{"compound": "cadmium selenochromite spinel", "method": "r2SCAN+rVV10", "magnetization M [μB per atom]": 0.86, "experimental value": "saturation moment per atom 0.86 μB (spinel, 4.2 K)"}